Computed values

Q: What does HSE06 ΔSCF on r²SCAN+rVV10 geometries give for an O atom (in C9H17HfN2O3; bonded to O and C; accepting an H bond from O) of the adsorbed product of the step O-Hf(C5H5)(NMe2)2* + O3 → O-Hf(C5H5)(NMe2)(NMeCH2-OOOH)* (earlier: HfCp(NMe2)3 binds at O-H and loses NMe2 as HNMe2) on α-cristobalite SiO2(101) with 4.9 single silanols per nm² (coverage 0.61 per nm²) (remark: its lab check passed, but had no case like this; the product may have lower forms; less sure, as electrons probably drifted into a level that the hole pulls down)?
A: The core-level O 1s binding energy (from the vacuum level of the adsorbate-free surface, calibrated to one measured line) is 539.31 eV and the core-level O 1s binding-energy shift (relative to the substrate's own line) is 1.36 eV.

Task: estimate the PBEsol ΔSCF on r²SCAN+rVV10 geometries result for a surface O atom (bonded to H and 2 Al, and to Ir of the adsorbate; donating 2 H bonds to O; level with the adsorbate-free surface's top heavy atom; one of 2 alike) beside the adsorbed product of the step O-H* + Ir(acac)3 → O-Ir(acac)2* + Hacac on hydroxyl-covered (0001) face of alpha-Al2O3 bearing 15.3 bridged OH groups per square nanometre (areal coverage of 0.73 per square nanometer) (remark: its lab check passed, but had no case like this; the product may have lower forms).
Answer: core-level O 1s binding energy (from the vacuum level of the adsorbate-free surface, calibrated to one measured line) 536.49 eV and core-level O 1s binding-energy shift (relative to the substrate's own line) 2.15 eV